First-principles data

[rev-vdW-DF2] O2 adsorbed on Al/Cu-terminated η2-CuAl(001) (axes b < c < a) (remark: some starts fell apart, so it may be short-lived): minimum bond length from adsorbed-species oxygen to surface aluminum = 1.80 Å, internal O-O bond length of the adsorbate = 1.48 Å